According to transition-state theory on ωB97M-V//r²SCAN+rVV10, the reaction [C4H9S]* + Ru(tmm)(CO)3 → [C4H9S]Ru(tmm)(CO)2* + CO (Ru(tmm)(CO)3 = tricarbonyl(trimethylenemethane)ruthenium) at a full inhibitor layer of butanethiol (bound by BuSH + F* → C4H9S* + HF; 4.2 per nm²), less one molecule per cell, on amorphous HfO₂ slab terminated by 6.7 F per nm² (surface cell area 1.19 nm², p = 10 Pa) (remark: not checked against measurements; an unconfirmed saddle; one patch of a glass that a learned potential made; the separated products may be too high; the slab has a lower form; with estimated vibrations) has a lg(r_net / s⁻¹) per site, competing pathways excluded, T = 150 °C of -14.2, a lg(r_net / s⁻¹) per site, competing pathways excluded, T = 250 °C of -11.7 and a lg(r_net / s⁻¹) per site, competing pathways excluded, T = 350 °C of -9.9.